DFT results

With PET-MAD-S 1.6 (machine-learned potential), we obtain for Sn₂As₂Se₅ (P3m1) (remark: doubtful: it includes the strain energy of another functional's geometry) an energy relative to the P-3m1 order with 29% unlike pairs of -5.370 meV/atom.